Computed values

HSEsol gives orthorhombic CuCoCa2O4 [Immm, orthorhombic] (Immm atomic arrangement with 100% mixed pairs) a magnetic moment per atom of 0.38 Bohr magnetons per atom.
DFT-PBEsol predicts that tetragonal Ir2UGe2 [I4/mmm, tetragonal] ((001) biaxial strain, ε = +3%) (remark: not the ground state) has a magnetic moment per atom of 0.46 Bohr magnetons per atom.
MACE-MPA-0 (machine-learned potential) predicts that tetragonal AlFe2RuC [P4/mmm, tetragonal] (remark: without LO-TO splitting) has a top zone-centre optical mode of 519 cm-1.
PET-OMAD-S (machine-learned potential) gives orthorhombic CdAg2SiSe2Te2 [Fmm2, orthorhombic] a Voigt–Reuss–Hill shear modulus of 13.84 GPa, a VRH-averaged elastic modulus E of 38.01 GPa, a ν (Hill average) of 0.373, a vL (polycrystal) of 3.446 km s⁻¹, a speed of sound (shear waves, polycrystal) of 1.551 km s⁻¹ and a Debye characteristic temperature from elastic data of 172.0 K.